DFT results

r2SCAN run on Ba6Sn2Ge in P-62m finished: electrons per atom (filled shells, Ba 5p) = 6.0, band centre from the Fermi level (filled shells, Ba 5p) = -14.45 eV, electrons per atom (filled shells, Sn 5s) = 1.7, band centre from the Fermi level (filled shells, Sn 5s) = -6.43 eV, electrons per atom (filled shells, Sn 5p) = 4.4, band centre from the Fermi level (filled shells, Sn 5p) = -1.06 eV
r²SCAN+U run on Cu17Mg7O24 in Pmm2 finished: electrons per atom (filled shells, Cu 3d) = 9.2, band centre from the valence band top (filled shells, Cu 3d) = -3.79 eV, electrons per atom (filled shells, O 2p) = 5.3, band centre from the valence band top (filled shells, O 2p) = -3.38 eV
r2SCAN run on BaMgAgGa2 in Imm2 finished: electrons per atom (filled shells, Ba 5p) = 6.0, band centre from the Fermi level (filled shells, Ba 5p) = -13.61 eV, electrons per atom (filled shells, Ag 4d) = 9.8, band centre from the Fermi level (filled shells, Ag 4d) = -5.15 eV, electrons per atom (filled shells, Ga 4s) = 1.4, band centre from the Fermi level (filled shells, Ga 4s) = -6.03 eV
r²SCAN+rVV10 run on ScGeTe4 in Cmc21 finished: electrons per atom (filled shells, Sc 3d) = 1.8, band centre from the Fermi level (filled shells, Sc 3d) = -1.79 eV, electrons per atom (filled shells, Ge 4s) = 1.7, band centre from the Fermi level (filled shells, Ge 4s) = -7.78 eV, electrons per atom (filled shells, Ge 4p) = 2.4, electrons per atom (filled shells, Te 5s) = 1.8